Calculated properties

Task: estimate the DFT (r2SCAN) result for CaScIrO6 in P-31c.
Answer: bulk over shear modulus 2.16, longitudinal sound speed 5.59 km/s, transverse sound speed 2.99 km/s, mean sound speed 3.34 km/s, Debye temperature 422 K and minimum lattice thermal conductivity 1.2 W/(m K)

Task: estimate the DFT (r2SCAN) result for Sr3MgIn in Cmcm.
Answer: states at the Fermi level 0.66 per eV per atom

Task: estimate the DFT (r2SCAN) result for KLiCrO4 in Pna21.
Answer: bulk over shear modulus 1.84, longitudinal sound speed 4.52 km/s, transverse sound speed 2.54 km/s, mean sound speed 2.82 km/s, Debye temperature 343 K and minimum lattice thermal conductivity 0.89 W/(m K)

Task: estimate the DFT (r2SCAN) result for ScIr2Si2 in I4/mmm.
Answer: interband ε2 (3 eV) 11 and interband ε2 (5 eV) 9.3

Task: estimate the DFT (r2SCAN) result for YCoRu in Imma.
Answer: colour CIELAB (L*) 83, colour CIELAB (a*) 1, colour CIELAB (b*) 4 and colour CIELAB (C*) 4

Task: estimate the r²SCAN shifted to the HSE06 gap result for Na3Tl3SnO8 in R-3m.
Answer: calculated onset above band gap 0.72 eV, onset of direct absorption at 10 per μm 3.43 eV, direct absorption at 589 nm 0.00 per μm and efficiency of an ideal solar cell 0.5 μm thick by direct absorption 6.6 %

Q: What does r²SCAN+rVV10 give for PSe3Cl in P21?
A: The energy above hull is 29 meV/atom, the cohesive energy is 2.82 eV/atom and the density is 3.43 g/cm³.

Task: estimate the DFT (r2SCAN) result for CuMoO4 in P-1.
Answer: electron density of states mass 13 m_e, effective density of conduction states at 300 K 1.2e+21 per cm³, distance to the next conduction band of its spin 0.00 eV, hole mass 15 m_e, hole density of states mass 12 m_e and effective density of valence states at 300 K 1.1e+21 per cm³

Task: estimate the DFT (r2SCAN) result for Fe2BeP in Fm-3m.
Answer: nearest neighbours (Fe–Be) 2.27 Å and nearest neighbours (Fe–P) 2.27 Å

Q: What does DFT (r2SCAN) give for Ru4PdGa5 in P4/mmm?
A: The volume is 13.7 Å³/atom.

Task: estimate the DFT (r2SCAN) result for ScZrAl4 in F-43m.
Answer: states at the Fermi level per eV per atom of its element (Sc 3d) 0.49, states at the Fermi level per eV per atom of its element (Zr 4d) 1.00 and states at the Fermi level per eV per atom of its element (Al 3p) 0.056

Task: estimate the r²SCAN+rVV10 result for C16H13ClO2 in P21.
Answer: hole mass (along b) 1.3 m_e

Task: estimate the r²SCAN+rVV10 result for CuIn2Se4 in C2/m.
Answer: absorption of a small sphere in water (400 to 700 nm) 9.0 μm²/μm³ and absorption of a small sphere in water (700 to 1350 nm) 8.6 μm²/μm³

Q: What does DFT (r2SCAN) give for YPdSn in Pnma?
A: The field gradient Vzz (Y) is -0.98 ×10²¹ V/m², the field gradient's asymmetry (Y) is 0.63, the field gradient Vzz (Pd) is 4.60 ×10²¹ V/m², the field gradient's asymmetry (Pd) is 0.29, the quadrupole coupling size (Pd) is 73.4 MHz and the highest NQR line (Pd) is 21.7 MHz.

Task: estimate the DFT (r2SCAN) result for Y2Ga3Sn3 in Pmmm.
Answer: volume 22.6 Å³/atom

Q: What does r²SCAN+rVV10 give for Ba2Sb3 in P21/c?
A: The energy above hull is 0.0 meV/atom, the cohesive energy is 3.62 eV/atom, the density is 5.68 g/cm³ and the formation energy with spin-orbit coupling is -1.060 eV/atom.

Q: What does DFT (r2SCAN) give for La2CoNi3As4 in P-4m2?
A: The log moment slope with log volume is 0.98 and the hydrostatic bulk modulus is 120 GPa.

Task: estimate the DFT (r2SCAN) result for Y3Cu2Ag4 in C2/m.
Answer: elastic constant (C44) 21.1 GPa, elastic constant (C55) 21.2 GPa, elastic constant (C66) 20.7 GPa, elastic constant (C15) -14.6 GPa, elastic constant (C25) -27.1 GPa and elastic constant (C35) -9.1 GPa

Q: What does DFT (r2SCAN) give for Pt2CoAl in I4/mmm?
A: The interband ε2 (0.5 eV) is 20, the interband ε2 (0.75 eV) is 23, the interband ε2 (1 eV) is 23, the interband ε2 (1.25 eV) is 23, the interband ε2 (1.5 eV) is 25 and the interband ε2 (2 eV) is 24.

Q: What does hybrid DFT (HSE06) give for YbCoB5O10 in P21/c?
A: The calculated band gap is 3.46 eV.

Task: estimate the DFT (r2SCAN) result for Zr4RhPd in Cmmm.
Answer: unscreened plasma energy of free electrons 4.28 eV, least unscreened plasma energy over polarisations 4.17 eV, lowest plasmon 13.04 eV, plasmonic quality −ε1/ε2 at 633 nm 0.22, sunlight absorbed by an opaque piece 38 % and daylight through a 10 nm film 18 %

Task: estimate the r²SCAN+U result for Rb3UF7 in Cm.
Answer: other spins edge below the valence band top 3.46 eV and other spins edge above the conduction band bottom 0.86 eV

Task: estimate the DFT (r2SCAN) result for Sc3Mg2Ni3 in P63/mcm.
Answer: reflectance (450 nm) 54 %, reflectance (550 nm) 54 %, reflectance (633 nm) 60 % and reflectance (650 nm) 61 %

Q: What does r²SCAN+rVV10 give for Cs2LiInCl6 in R-3m?
A: The electrons per atom (filled shells, Cs 5p) is 6.0, the band centre from the valence band top (filled shells, Cs 5p) is -5.72 eV, the electrons per atom (filled shells, In 5s) is 0.8, the band centre from the valence band top (filled shells, In 5s) is -5.92 eV, the electrons per atom (filled shells, In 5p) is 1.4 and the electrons per atom (filled shells, Cl 3p) is 5.6.